{"compound": "H interstitial in amorphous In-Hf-Zn-O (In:Hf:Zn = 3:1:2)", "system": "145-atom supercell, sample 2, EF at the CBM, referenced to ½H2", "method": "HSE06", "remark": "a learned potential made the glass; the activation energy is too high, to judge by measurements on In-Ga-Zn oxides", "E_f + Em (lowest formation energy, long-range migration barrier), q = +1 [eV]": 0.40}
{"compound": "bulk crystalline LiF", "space_group": "Fm-3m", "system": "etch reaction LiF(s) + 2 PEt3(g) → LiF(PEt3)2(g)", "method": "rev-vdW-DF2//r2SCAN+rVV10", "remark": "only r2SCAN+rVV10 has a lab check's verdict", "overall reaction energy per atom removed [eV]": 1.39}
{"compound": "aqueous reaction with reactants S(O)2(OH)(OOH) and SiH(SiH3)2(OSiH3) and products H2SO4 and SiH(SiH3)(OSiH3)2", "system": "undissociated solutes at 1 mol L⁻¹ in pure water, no explicit solvent molecules", "method": "PBE0-D3(BJ)/SMD//B3LYP-D4", "remark": "checked against only a few measurements", "Gibbs free energy of reaction at 25 °C [kJ/mol]": -523.1}
{"compound": "Ta4N5", "space_group": "I4/m", "system": "Mn on N's site, the lowest of the inequivalent sites, rich limits set by the pure elements or spontaneous vacancies, ignoring other compounds", "method": "r2SCAN", "remark": "not checked against measurements", "Mn impurity formation energy in the Ta-rich limit, referenced to bulk Mn [eV]": 0.70, "Mn impurity formation energy in the N-rich limit, referenced to bulk Mn [eV]": 2.27}
{"compound": "clean nickel (111) surface", "system": "ordered monolayer of the carboxylic acid C9H18O2 (R-COOH → RCOO* + ½ H2, R = octyl), molecular coverage 4.81 nm⁻², 1 per periodic cell", "method": "r2SCAN+rVV10 on rev-vdW-DF2 geometries", "remark": "this kind of calculation missed its lab check; such changes were mostly too negative", "work-function modification Δϕ due to the coating [eV]": -1.40}
{"compound": "Ti2CN", "space_group": "I41/amd", "system": "K on Ti's site, an ordered alloy", "method": "r2SCAN", "remark": "not checked against measurements", "solution energy of K relative to bulk K and bulk Ti [eV]": 8.92}
{"compound": "(101)-oriented alpha-cristobalite SiO2 with a silanol number of 4.9 OH/nm2 (all single silanols)", "system": "reaction O-Si(SiCl3)Cl2* + H2O2 → O-Si(SiCl3)Cl(OOH)* + HCl (co-reactant's ligand exchange; following O-H* + Si2Cl6 → O-Si(SiCl3)Cl2* + HCl; the grafted Si is bonded to one O of the surface; SiCl3 = trichlorosilyl), 1.63 nm² supercell", "method": "transition-state theory on HSE06-D3(BJ)//r2SCAN+rVV10 with a CCSD(T) cluster correction", "remark": "r2SCAN+rVV10 missed its lab check on barriers", "log10 reaction rate (s⁻¹ per free site, from the gas, 1 Torr, 100 °C)": -5.5, "log10 reaction rate (s⁻¹ per free site, from the gas, 1 Torr, 200 °C)": -4.2, "log10 reaction rate (s⁻¹ per free site, from the gas, 1 Torr, 300 °C)": -3.4, "log10 reaction rate (s⁻¹ per free site, from the gas, 1 Torr, 400 °C)": -2.8, "log_10 k(100 °C) for barrier crossing by the adsorbed reactant (k in s⁻¹)": -1.4, "log_10 k(200 °C) for barrier crossing by the adsorbed reactant (k in s⁻¹)": 1.4}
{"compound": "gallium zinc oxide (amorphous, 5 Ga per 1 Zn)", "system": "Ga atom (bonded to 4 O; 2.70 Å from the defect) at interstitial H (charge -1; as H on metal; nearest metals Zn at 1.6 Å, Ga at 1.8 Å, Ga at 2.7 Å, Ga at 2.8 Å and Ga at 2.8 Å)", "method": "r2SCAN", "remark": "not checked against measurements; a learned potential made the glass; usually not the lowest form at this charge; without the cell's charged background, about 0.2 eV higher per unit of positive charge; with the core hole its sign may differ", "Ga 1s binding energy shift in the initial-state approximation, relative to the Ga mean in the pristine film [eV]": 0.03, "initial-state Ga 1s core-level shift (CLS) from the same atom's binding energy in the pristine structure [eV]": -0.04}
{"compound": "gaseous AlF2Cl", "system": "name: chlorodifluoroaluminium", "method": "G0W0@ωB97X-D3(BJ)//ωB97X-D3(BJ)", "remark": "not checked against measurements", "binding energy of occupied level 8, counted from the highest, with levels of like energy grouped [eV]": 25.9, "binding energy of occupied level 9, counted from the highest, with levels of like energy grouped [eV]": 37.0}
{"compound": "indium zinc oxide (amorphous, 1 In per 1 Zn)", "system": "In atom (bonded to 5 O at 2.03 to 2.18 Å), defect-free quenched configuration #5", "method": "LAK on r2SCAN geometries", "remark": "such values missed their lab check, which had only other elements; a learned potential made the glass", "¹¹⁵In NMR quadrupolar coupling parameter C_Q [MHz]": -155}
{"compound": "bare Co(0001) surface", "system": "B atom (bonded to 3 Cl, and to 3 Co of the surface) of intact adsorbed BCl3, 1.19 nm⁻² coverage", "method": "RPBE ΔSCF on r2SCAN+rVV10 geometries", "remark": "its lab check passed, but had no case like this; at best metastable, as a reacted form is lower", "B 1s binding energy (referenced to the Fermi level, calibrated to one measured line) [eV]": 191.81}
{"compound": "gas-phase reaction Ga(SiH3)Cl2 → Ga(SiH3)Cl + Cl", "method": "a collision-limit estimate on CCSD(T)//PBE0-D3(BJ)", "remark": "not checked against measurements", "common logarithm of an upper bound on the high-pressure-limit rate constant in s⁻¹ at 200 °C": -28.6, "common logarithm of an upper bound on the high-pressure-limit rate constant in s⁻¹ at 300 °C": -20.6, "common logarithm of an upper bound on the high-pressure-limit rate constant in s⁻¹ at 400 °C": -15.0}
{"compound": "non-crystalline HfAl2O5", "system": "one N2 molecule, lowest-energy solute site in one amorphous cell, centred 2.13 Å from the nearest atom of the solute-free host, minimum solute–host separation r(N–Al) = 2.20 Å", "method": "PBE0-D3(BJ) on r2SCAN+rVV10 geometries", "remark": "not checked against measurements; a learned potential made the glass; bonds of the glass change; for the intact gas, which may also react with the glass", "solution energy E_sol (gas-phase reference, negative = bound) [eV]": 1.85}
{"compound": "a-InGaZnO (In:Ga:Zn = 2:1:2)", "system": "O atom (neighbours Zn at 1.91 Å (which has 4 O), Ga at 1.94 Å (5 O), Ga at 1.97 Å (5 O), Zn at 2.25 Å (5 O)), defect-free quenched configuration #6", "method": "LAK ΔSCF on r2SCAN geometries", "remark": "not checked against measurements; a learned potential made the glass", "EB(O 1s) − ⟨EB(O 1s, defect-free film)⟩ [eV]": -0.29}
{"compound": "clean α-Al2O3(0001) surface", "system": "Si atom (in Cl3Si; bonded to 3 Cl) of the adsorbed product of the step SiCl3* → SiCl2* + Cl* (earlier: Si2Cl6 dissociates at its bond to SiCl3; SiCl3 = trichlorosilyl), 0.73 nm⁻² coverage", "method": "r2SCAN ΔSCF on r2SCAN+rVV10 geometries", "remark": "its lab check passed, but had no case like this; the product may have lower forms", "EB(Si 2p3/2) (adsorbate-free surface E_vac = 0, calibrated to one experimental line) [eV]": 107.14}
{"compound": "InAl3P4", "space_group": "P-43m", "system": "Ti on In's site, an ordered alloy", "method": "DD-RSH-CAM", "remark": "this method missed its lab check", "maximum stable charge state [e]": 1, "minimum stable charge state [e]": -1}
{"compound": "a-InGaZnO (In:Ga:Zn = 2:1:1)", "system": "O atom (bonded to 1 In, 1 Ga and 1 Zn; 2.63 Å from the defect) at an O vacancy (charge +2; the missing O was bonded to 3 In and 1 Zn; nearest metals In at 2.2 Å, In at 2.4 Å, In at 2.4 Å, Zn at 2.9 Å and Ga at 3.5 Å)", "method": "HSE06 on r2SCAN geometries", "remark": "such values missed their lab check; a learned potential made the glass; includes a lasting rearrangement of the glass", "¹⁷O quadrupolar coupling constant C_Q [MHz]": 4.88}
{"compound": "Si0.5Ge0.5(100)-(2×1), with one H on each dimer atom", "system": "surface Si atom (bonded to 3 Ge, and to Al of the adsorbate; level with the adsorbate-free surface's top heavy atom) beside the adsorbed product of the step Si-H* + AlMe3 → Si-AlMe2* + CH4, coverage 0.82 per nm²", "method": "r2SCAN ΔSCF on r2SCAN+rVV10 geometries", "remark": "its lab check passed, but had no case like this; one random arrangement of the alloy; the product may have lower forms", "EB(Si 2p3/2) (adsorbate-free surface E_vac = 0, calibrated to one experimental line) [eV]": 103.68, "Si 2p3/2 binding energy shift relative to the substrate peak [eV]": -0.28, "initial-state contribution to the Si 2p3/2 core-level shift relative to the substrate peak [eV]": -0.32, "Si 2p3/2 core-level shift from the substrate line (final-state part only) [eV]": 0.04}
{"compound": "a (100) superlattice of anatase TiO2 and HfO2", "system": "2 and 2 cation planes in turn, stress-free, space group Pmna, the ideal anatase cell's axes", "method": "LDA", "remark": "not checked against measurements; functionals give different space groups", "a [angstrom]": 3.825, "b [angstrom]": 3.886, "unit-cell edge length c [angstrom]": 10.032, "formula-unit volume [Å³]": 37.28}
{"compound": "wet-etch step in which H3PO4 in water breaks the Si-O bond of the SiO2 cluster model Si(OH)3-OSi(OH)2F", "system": "with 3 extra explicit water molecules and 1 M etchant, via an associative route other than the lowest route identified", "method": "ωB97M-V/SMD//B3LYP-D4", "remark": "this method missed its lab check", "Gibbs energy of activation at 25 °C taken as the largest increase from the reactants or any preceding minimum [kJ/mol]": 82.7}
{"compound": "indium zinc oxide (amorphous, 1 In per 5 Zn)", "system": "In atom (neighbours O at 2.11, 2.12, 2.12, 2.22 and 2.25 Å; nearest metal Zn at 3.07 Å; 3.85 Å from the defect) at an O vacancy holding one H (charge 0; as H on metal; the missing O was bonded to 1 In and 3 Zn; nearest metals Zn at 1.7 Å, Zn at 2.0 Å, Zn at 2.2 Å, In at 2.7 Å and Zn at 3.2 Å)", "method": "LAK on r2SCAN geometries", "remark": "not checked against measurements; a learned potential made the glass; the isotropic part lacks core polarization", "¹¹⁵In isotropic hyperfine coupling constant [MHz]": 45.1, "smallest-magnitude principal value of the ¹¹⁵In hyperfine tensor [MHz]": 41.5, "principal value of A(¹¹⁵In) with the second-largest magnitude [MHz]": 41.7, "strongest principal hyperfine coupling to the indium-115 nucleus [MHz]": 52.1}
{"compound": "one gallium atom on free-standing monolayer 1H-WSe2 with a vacancy of one tungsten and three of its selenium neighbours (cut from the upper face)", "system": "adatom binding site reached from the lower side", "method": "r2SCAN+rVV10", "Bader partial charge of gallium [e]": 0.36, "Ga magnetic moment (Hirshfeld) [Bohr magnetons]": 0.04, "total magnetic moment [Bohr magnetons]": 1, "nearest-neighbor Ga–Se distance [angstrom]": 3.01, "nearest-neighbor Ga–W distance [angstrom]": 3.05}
{"compound": "gaseous AuCl2", "system": "name: gold dichloride", "method": "binary-encounter-Bethe (BEB) theory on G0W0 levels//ωB97X-D3(BJ)", "remark": "not checked against measurements", "σ_max (total electron-impact ionization) [Å²]": 12.7, "electron impact energy at maximum σ_ion [eV]": 74}
{"compound": "Ir(CH2CHCH2)(CO)3 on O/Ir(111) at an O precoverage of 7.4 atoms/nm²", "system": "surface cell area 1.61 nm²", "method": "RPBE//rev-vdW-DF2", "remark": "the same calculation in rev-vdW-DF2 missed its lab check on clean surfaces; a ligand is bound by another atom than usual; an adsorbed state may be short-lived", "ΔE_ads (negative for stable adsorption) [eV]": -0.19}
{"compound": "cubic Y2O3", "space_group": "Ia-3", "system": "Si on Y's site next to Zr on Y's site, in its lowest form at each charge", "method": "HSE06", "remark": "not checked against measurements", "V_rel (q = -1, EF = VBM) [Å³]": -0.1, "ΔV_rel (q = -1, EF = EC) [Å³]": -4.8}
{"compound": "indium gallium oxide (amorphous, 1 In per 1 Ga)", "system": "In atom (bonded to 6 O; 3.92 Å from the defect) at two interstitial H from a split H2 (charge 0; as one H on metal and a hydroxyl; the metals nearest to either H are In at 1.8 Å, Ga at 2.3 Å, In at 2.7 Å, In at 2.7 Å and In at 2.8 Å)", "method": "HSE06 on r2SCAN geometries", "remark": "such values missed their lab check, which had only other elements; a learned potential made the glass", "¹¹⁵In NMR quadrupolar coupling parameter C_Q [MHz]": -488}
{"compound": "chlorinated monoclinic HfO2(-111) with 2.3 terminal and 6.9 bridging Cl per nm²", "system": "one impact of a neutral 25 eV Ar atom, impinging along the normal, 0.1 Å off the middle of the widest gap between top atoms, lateral distances 0.14 Å to O sitting 0.6 Å below the top and 1.89 Å to Hf sitting 0.1 Å below the top, 0 K slab", "method": "r2SCAN+rVV10 on r2SCAN geometries", "remark": "not checked against measurements; one trajectory, not a mean", "E(relaxed slab) + E(departed species at rest) − E(initial slab) − E(free projectile) [eV]": 2.32}
{"compound": "interstitial H in amorphous Ga-Sn-O with an Ga/Sn atomic ratio of 1/1", "method": "HSE06", "remark": "a learned potential made the glass; not checked against measurements; in r2SCAN it would probably ionise first at some sites", "σ(Ea,min) over sites for a single metal-to-metal H hop, q = -1 [eV]": 0.62}
{"compound": "oxidation of the Si-Si bond in the silicon cluster model Si(SiH3)F2-SiH3 by H2O2 in aqueous solution", "system": "extra explicit H2O: 2, etchant: 1 mol/L, reaction type: multistep oxidation", "method": "DLPNO-CCSD(T)/CBS//B3LYP-D4 plus ωB97M-V/SMD solvation", "remark": "this method missed its lab check", "ΔG of the reactant complex vs. separated reactants (25 °C) [kJ/mol]": 22.3, "G(adduct intermediate) − G(separated reactants) at 25 °C [kJ/mol]": 55.1, "Gibbs energy at 25 °C of the 2nd TS (forming bond Si–O, breaking bonds Si–Si and O–O, 2 hydrogen transfers) minus that of the separated reactants [kJ/mol]": 79.4, "Gibbs free energy change from the separated reactants to the product complex at 25 °C [kJ/mol]": -536.3}
{"compound": "α-GaN", "system": "Cd–Mn complex (Cd(Ga)–Mn(Ga)), charge 0, spin 3/2, about Cs symmetry, nucleus: Ga with 4 N at 1.93 to 1.96 Å, 3.21 Å from the atom with the most spin, mean of 2 alike", "method": "DD-PBE0 on HSE06 geometries", "⁶⁹Ga nuclear quadrupole coupling eQV_zz/h [MHz]": 14.0, "spin density integrated over the atom's Voronoi cell [electrons]": 0.012}
{"compound": "indium gallium oxide (amorphous, 2 In per 1 Ga)", "system": "Ga atom (neighbours O at 1.81, 1.89 and 1.90 Å; H at 1.61 Å; nearest metal In at 3.02 Å; 1.61 Å from the defect) at an O vacancy holding one H (charge 0; as H on metal; the missing O was bonded to 2 In and 2 Ga; nearest metals In at 1.8 Å, Ga at 2.1 Å, In at 2.5 Å, Ga at 2.9 Å and In at 3.0 Å)", "method": "HSE06 on r2SCAN geometries", "remark": "a learned potential made the glass; it may ionize in a larger cell; this form is never the stable one in HSE06", "site-projected s spin magnetisation (PAW sphere) [electrons]": 0.018, "p-projected spin density integrated over the atomic PAW sphere [electrons]": 0.030, "d contribution to the atomic spin moment inside the PAW sphere [electrons]": 0.003}
{"compound": "aqueous [Cu(C2H6O2)(H2O)5]²⁺/[Cu(C2H6O2)(H2O)2]⁺ couple with release of 3 H2O", "system": "ligand, in any protonation state: ethylene glycol", "method": "LC-ωPBE-D3(BJ)/SMD//B3LYP-D4 with no outer waters and a literature proton hydration energy", "remark": "the same calculation in ωB97M-V/SMD missed its lab check; the method's mean absolute error on like measurements is 0.44 V", "standard-state reduction potential referenced to SHE [V]": 0.77}